DFT results

reaction Rh(acac)(CO)2* + H* → Rh(CO)2* + Hacac* on Rh(111), Hacac: acetylacetone (enol), acac: acetylacetonate / r²SCAN+rVV10//rev-vdW-DF2 (remark: this method puts whole depositions too far uphill; the slab's lower magnetic state isn't used) / reaction energy (each species adsorbed separately) 0.31 eV
amorphous SiC:H dielectric whose H atomic fraction is 42% (represented by Si40C44H60), reaction Si-H + H2 → Si-H + H2 of one molecule with one Si-H bond, attack at Si bearing 1 H and 3 C, leaving H attached to 1 Si, at one 1.47 Å bond selected for a low-energy TS / r²SCAN on r²SCAN+rVV10 geometries (remark: the same calculation in r2SCAN+rVV10 missed its lab check on reaction energies; the glass is a bond-switching model; an exchange, so it measures only a rearrangement of the glass) / reaction energy (from the free gas and the empty glass, with the by-product removed to the gas, negative if favourable) 0.00 eV
alpha-cristobalite SiO2 (101) surface, single silanol coverage 4.9 /nm², reaction O-Sn(NMe2)3* → O-Sn(NMe2)(NMeCH2)* + HNMe2 (hydrogen transfer between ligands; following O-H* + Sn(NMe2)4 → O-Sn(NMe2)3* + HNMe2; the grafted Sn is bonded to one O of the surface), 1.63 nm² surface cell / ωB97M-V//r²SCAN+rVV10 (remark: not checked against measurements; other bonds change too) / reaction energy (to the separated products) -0.04 eV / reaction energy (to the adsorbed products, before desorption) -0.30 eV / desorption energy of the gaseous product 0.26 eV
otherwise H-covered Si(001)-2×1 with rebonded SB steps, reaction GeH3SiH3(g) → GeH3* + SiH3* (dissociative adsorption) at two neighbouring rebonded atoms at a step's foot (bare Si and bare Si), 4.73 nm² cell / r²SCAN+rVV10 (remark: not checked against measurements; other bonds change too; the product isn't quite the equation's) / reaction energy (from the separated reactants to the product) -1.37 eV
Si2H6* dissociation to SiH3SiH2* + H* over the Ru/Si-terminated CsCl-type RuSi(110) slab / optB88-vdW//rev-vdW-DF2 (remark: not checked against measurements; an adsorbate has partly split; a bond is so stretched that an adsorbate may be little more than its pieces) / reaction energy (each species adsorbed separately) 0.10 eV
CH3C(a) → CH2C(a) + H(a) on the Ir(111) facet / optB88-vdW//rev-vdW-DF2 (remark: not checked against measurements) / reaction energy (each species adsorbed separately) 0.26 eV
PH3* dissociation to PH2* + H* on Ni-terminated δ-Ni2Si(100) (cell axes ordered b < a < c) / optB88-vdW//rev-vdW-DF2 (remark: not checked against measurements) / reaction energy (each species adsorbed separately) -0.28 eV
the reaction Si2H6* → SiH3SiH2* + H* on Mo(110) precovered with 1.7 (CH3)3CN per nm², 1.75 nm² cell / r²SCAN+rVV10//rev-vdW-DF2 (remark: not checked against measurements; an adsorbed state may be short-lived; only a state on top of the layer, and a chemisorbed one may have been missed; it may split as it lands) / reaction energy (each species adsorbed separately) -3.29 eV
a-Si:H with 10 at.% H (H12Si108 model), reaction Si-Si + H2 → Si-H + H-Si of one molecule with one Si-Si bond, at one 2.43 Å bond picked for a low product, with the attacked Si bonded to 4 Si, and the leaving Si to 4 Si at angles of 62°, 91° and 119° to the bond / PBE0-D3(BJ) on r²SCAN+rVV10 geometries (remark: the same calculation in r2SCAN+rVV10 missed its lab check on reaction energies; a learned potential made the glass; some cells of the glass have a lower form) / reaction energy (from the free gas and the empty glass, negative if favourable) -1.42 eV
Cu2O(100) with a bridging OH density of 5.6 nm⁻², as a model of the native oxide on Cu, reaction HfCp(NMe2)3 → Hf(C5H5)(NMe2)2* + NMe2* (with further changes of bonds; HfCp(NMe2)3 = (cyclopentadienyl)tris(dimethylamido)hafnium), 1.43 nm² supercell / rev-vdW-DF2//r²SCAN+rVV10 (remark: not checked against measurements; other bonds change too) / reaction energy (from the separated reactants to the adsorbed products) -1.70 eV
reaction Al(N(CH3)2)3* + TiCpCl3* → Al(N(CH3)2)3Cl* + TiCpCl2* on Al-terminated γ-TiAl(110) / optB88-vdW//rev-vdW-DF2 (remark: this method puts whole depositions too far uphill) / reaction energy (each species adsorbed separately) -0.95 eV
the reaction AlFI2* → AlI2* + F* on Al/Co-terminated CoAl(110) / rev-vdW-DF2 (remark: this method puts whole depositions too far uphill; an adsorbate has partly split; a bond is so stretched that an adsorbate may be little more than its pieces) / reaction energy (each species adsorbed separately) 1.09 eV
COH* → OH* + C* on the Mo/N-terminated β-Mo2N(001) surface / RPBE//rev-vdW-DF2 (remark: not checked against measurements) / reaction energy (each species adsorbed separately) -1.30 eV
the reaction Ta((CH3)3CNH)(NH2)* → Ta((CH3)3CNH)(NH)* + H* on N-terminated ε-TaN(10-11) / rev-vdW-DF2 (remark: this method puts whole depositions too far uphill) / reaction energy (each species adsorbed separately) -0.91 eV
detachment of PF3 from surface-bound Co(PF3), with both PF3 and Co staying adsorbed, on Co(0001) / rev-vdW-DF2 (remark: this method puts whole depositions too far uphill; a bond is so stretched that an adsorbate may be little more than its pieces; a ligand is bound by another atom than usual) / reaction energy (each species adsorbed separately) -0.09 eV
hydroxylated bixbyite Y2O3(111), with 3.1 bridging OH per nm², reaction OH* + MeSO3H → O3SMe* + H2O (surface group's replacement), 1.94 nm² cell / ωB97M-V//r²SCAN+rVV10 (remark: not checked against measurements; the product isn't quite the equation's) / reaction energy (from the separated reactants to the separated products) -1.61 eV / reaction energy (from the separated reactants to the adsorbed products, before desorption) -2.66 eV / desorption energy of the gaseous product 1.05 eV
native oxide of tungsten, modeled as amorphous WO3 with 4.1 OH per nm², reaction HfCp2Cl2 → Hf(C5H5)2Cl* + Cl* (HfCp2Cl2 = dichlorobis(cyclopentadienyl)hafnium), 1.46 nm² supercell / HSE06-D3(BJ)//r²SCAN+rVV10 (remark: not checked against measurements; one patch of a glass that a learned potential made) / reaction energy (from the separated reactants to the adsorbed products) -1.04 eV
CHCHCHCHC(a) → CCHCHCHC(a) + H(a) on the Ru(10-15) facet / RPBE//rev-vdW-DF2 (remark: not checked against measurements) / reaction energy (each species adsorbed separately) -0.76 eV
cleavage of hydrogen from surface-bound CH3CH2CH3, with CH3CH2CH2 and H both staying adsorbed, on Mo3Si(110) terminated by silicon / rev-vdW-DF2 (remark: not checked against measurements) / reaction energy (each species adsorbed separately) 0.20 eV
clean NiO(100) slab, etch step HBr(g) → Br (on 1 Ni) + H (on 1 O) (HBr splitting its H-Br bond, starting over Ni and O), 1.38 nm² surface cell / RPBE//r²SCAN+rVV10 (remark: not checked against measurements; no Hubbard U) / reaction energy (from the separated reactants to the product) -0.79 eV
4H-SiC(11-20) that is otherwise covered with H, reaction SiCl2(g) → SiCl2* (addition to dangling bonds; one Si atom bonds to the bare site) at a bare Si atom, H* on an C next to the site, 1.07 nm² cell / HSE06-D3(BJ)//r²SCAN+rVV10 (remark: not checked against measurements) / reaction energy (from the separated reactants to the product) -2.15 eV
clean (100) surface of copper, reaction MoF6 → MoF5* + F*, 1.01 nm² supercell / rev-vdW-DF2//r²SCAN+rVV10 (remark: not checked against measurements) / reaction energy (from the separated reactants to the adsorbed products) -0.35 eV
CHCHCCC* → CHCHC* + C2* on Ni/Si-terminated NiSi(111) / RPBE//rev-vdW-DF2 (remark: not checked against measurements) / reaction energy (each species adsorbed separately) 0.00 eV
CH2N(a) → HCN(a) + H(a) on the W(110) facet / r²SCAN+rVV10//rev-vdW-DF2 (remark: not checked against measurements) / reaction energy (each species adsorbed separately) -1.12 eV
reaction SiCl4* → SiCl3* + Cl* on Si-terminated tetragonal MoSi2(112) precovered with 3.2 CH per nm², surface cell area 1.24 nm² / optB88-vdW//rev-vdW-DF2 (remark: not checked against measurements) / reaction energy (each species adsorbed separately) -1.86 eV
cleavage of fluorine from surface-bound SiF2CH3, with SiFCH3 and F both staying adsorbed, on NiSi2(111) terminated by silicon / RPBE//rev-vdW-DF2 (remark: not checked against measurements) / reaction energy (each species adsorbed separately) 0.33 eV
w-CoO(0001) with a bridging OH density of 5.7 × 10¹⁴ cm⁻² (Co native oxide model), reaction C6H6N* + H* → aniline at a full inhibitor layer of aniline (bound by aniline + OH* → C6H6N* + H2O; 3.6 per nm²), 1.40 nm² supercell / r²SCAN+rVV10 (remark: this method missed its lab check on layers' densities and losses; other bonds change too) / reaction energy (to the separated products) 1.97 eV / desorption energy of the gaseous product 1.38 eV
Al(C2H5)2(CH3)(a) → Al(C2H5)2(a) + CH3(a) at the Al-terminated Al3Ti(110) surface / rev-vdW-DF2 (remark: this method puts whole depositions too far uphill) / reaction energy (each species adsorbed separately) -0.10 eV
OSG (SiCOH) with one methyl group per three Si atoms (modeled as Si30C10O55H30), reaction Si-O + H2 → Si-H + H-O of one molecule with one Si-O bond, lowest-lying among such bonds considered / r²SCAN+rVV10 (remark: this method missed its lab check on reaction energies; the glass is a bond-switching model) / reaction energy (from the free gas and the empty glass, negative if favourable) 0.70 eV
the reaction Co(CO)3(NO)* → Co(CO)2(NO)* + CO* on Si-terminated CoSi2(111) precovered with 16.1 Si per nm², 1.12 nm² cell / r²SCAN+rVV10//rev-vdW-DF2 (remark: this method puts whole depositions too far uphill) / reaction energy (each species adsorbed separately) 0.61 eV
bond scission in SiCl2N(CH3)2* to give N(CH3)2* and SiCl2* on ZrSi2(021) with Si termination (axis convention c < a < b) / optB88-vdW//rev-vdW-DF2 (remark: not checked against measurements) / reaction energy (each species adsorbed separately) -0.44 eV
amorphous MoO3 surface bearing 4.1 OH groups per square nanometer, a model of the native oxide on Mo metal, reaction HfCp2Me2 → Hf(C5H5)2Me* + Me* (HfCp2Me2 = bis(cyclopentadienyl)dimethylhafnium), 1.46 nm² supercell / r²SCAN+rVV10 (remark: not checked against measurements; one patch of a glass that a learned potential made) / reaction energy (from the separated reactants to the adsorbed products) -2.05 eV